Simulation summary

Ir₂Co₅NiGe₄ (space group Fmm2)
functional: PBEsol
cell volume per atom: 13 Å^3/atom

ordered In₀.₅Ga₀.₅As₀.₇₅Sb₀.₂₅ (space group P3m1), ε_biax = +1% in the (0001) plane
functional: PBEsol
cell volume per atom: 27 Å^3/atom

FrAgCu₂Se₂ (space group C2/m), ε_biax = -2% in the (010) plane
functional: r²SCAN+D3(BJ)
cell volume per atom: 30 Å^3/atom

ordered Sn₀.₅Ge₀.₅ (space group P3m1), under an applied pressure of 4.5 GPa
functional: HSE12s
cell volume per atom: 27 Å^3/atom